vacancy-compensated B-doped HfO2 in the antipolar Pbca structure, 6.25% B on cation sites, 1.56% V_O on O sites, stress-free, one quasi-random Hf30B2O63 cell / r2SCAN+rVV10 / volume per cation: 32.86 Å³
wz-Al0.75Sc0.25N with Hf and compensating vacancies on 6.25% and 2.08% of the cation lattice sites, respectively, (0001) film at +1% biaxial strain, one quasi-random Al32Sc12Hf3N48 cell / r2SCAN+rVV10 / volume per cation: 23.03 Å³ / c-to-a ratio: 1.472 / mean internal coordinate u: 0.4095 / mean in-plane stress (tensile positive): 3.0 GPa